{"formula": "α-cristobalite SiO2(101) with a single-silanol surface concentration of 4.9 × 10¹⁴ cm⁻²", "case": "reaction O-P(NMe2)2* + H2O → O-P(NMe2)(OH)* + HNMe2 (co-reactant's ligand exchange; following O-H* + P(NMe2)3 → O-P(NMe2)2* + HNMe2; the grafted P is bonded to one O of the surface), 1.63 nm² cell", "xc": "transition-state theory on r2SCAN+rVV10", "remark": "this method missed its lab check on barriers; a higher saddle may lie on the way; a lower path may exist", "log10 of the reaction rate per free site (s⁻¹) from the gas phase at 1 Torr and 100 °C": -8.9, "log10 of the reaction rate per free site (s⁻¹) from the gas phase at 1 Torr and 200 °C": -6.4, "log10 of the reaction rate per free site (s⁻¹) from the gas phase at 1 Torr and 300 °C": -4.7, "log10 of the reaction rate per free site (s⁻¹) from the gas phase at 1 Torr and 400 °C": -3.5, "log10 of the first-order rate constant in s⁻¹ for barrier crossing from the adsorbed state at 100 °C": -8.2, "log10 of the first-order rate constant in s⁻¹ for barrier crossing from the adsorbed state at 200 °C": -3.6}